Task: estimate the r2SCAN+rVV10 result for sodium ruthenium phosphide (NaRuP3) (P2_13).
Answer: magnetic moment 0.00 μB per atom

Task: estimate the r²SCAN result for CuAu-ordered In0.5Al0.5As.
Answer: magnetic moment 0.00 μB per atom

Q: What does GGA-PBE give for cerium boride (CeB2) (P6/mmm)?
A: The magnetic moment is 0.00 μB per atom.

Task: estimate the r²SCAN result for potassium tantalum vanadium oxide (KTaV2O8) (P-3m1).
Answer: magnetic moment 0.00 μB per atom

Task: estimate the r2SCAN+rVV10 result for Mg(ClO4)2·2H2O (C2/m).
Answer: magnetic moment 0.00 μB per atom

Task: estimate the r2SCANh result for KLi2NbO4 (Cc).
Answer: magnetic moment 0.00 μB per atom

Task: estimate the r²SCAN result for KTlI2 (C2/m).
Answer: magnetic moment 0.00 μB per atom

Q: What does GGA-PBE give for ThFe2B2 (I4/mmm)?
A: The magnetic moment is 0.00 μB per atom.

Q: What does r²SCAN give for potassium uranium technetium oxide (K2UTcO6) (Fm-3m)?
A: The magnetic moment is 0.00 μB per atom.

Q: What does GGA-PBE give for WO2I2 (tungsten dioxydiiodide) (I4/mmm)?
A: The magnetic moment is 0.00 μB per atom.

Q: What does GGA-PBE give for the Sc-Co compound ScCo2 (Fd-3m)?
A: The magnetic moment is 0.59 μB per atom.

Task: estimate the r2SCAN+D4 result for chalcopyrite silver gallium selenide.
Answer: magnetic moment 0.00 μB per atom

Q: What does r²SCAN give for the Gd-Fe-Al compound Gd3FeAl5 (C2/m)?
A: The magnetic moment is 2.29 μB per atom.

Task: estimate the GGA-PBE result for Cl1 Nd1 Se1 (Pnma) (remark: 4f moments left out).
Answer: magnetic moment 0.00 μB per atom

Task: estimate the r2SCAN+rVV10 result for thallium plutonium bromide (Tl2PuBr6) (P-31m) (remark: the magnetic order is undecided).
Answer: magnetic moment 0.00 μB per atom

Task: estimate the GGA-PBE result for Cl1 La1 Se1 (Pnma).
Answer: magnetic moment 0.00 μB per atom

Q: What does GGA-PBE give for potassium cadmium oxide (K2CdO2) (I4/mmm)?
A: The magnetic moment is 0.00 μB per atom.

Task: estimate the r2SCAN+rVV10 result for Cr2 H9 N3 (R3m).
Answer: magnetic moment 0.00 μB per atom

Task: estimate the r²SCAN result for Ag1 O4 Se1 (C2/c).
Answer: magnetic moment 0.00 μB per atom

Q: What does r²SCAN give for ThCN (C2/m)?
A: The magnetic moment is 0.00 μB per atom.

Task: estimate the r²SCAN result for CoPt3O6 (Cmmm).
Answer: magnetic moment 0.00 μB per atom

Task: estimate the r2SCAN+D4 result for Li2SiO3 (lithium metasilicate) (Cmc2_1).
Answer: magnetic moment 0.00 μB per atom

Q: What does GGA-PBE give for strontium technetium oxide (Sr3TcO6) (P2_1/c)?
A: The magnetic moment is 0.10 μB per atom.

Q: What does r²SCAN give for manganese platinum silicide (MnPt3Si) (P4/nmm)?
A: The magnetic moment is 0.00 μB per atom.